At the r²SCAN + SOC level, NiAs-type CuSn (remark: not checked against measurements) shows an electron-phonon coupling constant λ of 0.352, a transport electron-phonon coupling constant λ_tr (along a) of 0.354, a transport electron-phonon coupling constant λ_tr (along c) of 0.378 and a logarithmic average phonon energy ω_log of 11.0 meV.
According to rev-vdW-DF2, the reaction Al(C2H5)2(EtCp)* → Al(C2H5)(EtCp)* + C2H5* on Al-terminated RuAl(100) has a Al-C distance in the transition state (breaking bond) of 2.45 Å, a magnitude of the transition state's imaginary frequency (rigid slab) of 46 cm-1, a net Bader charge on the adsorbate in the transition state of -1.41 e and a zero-point correction to the forward barrier of 0.02 eV.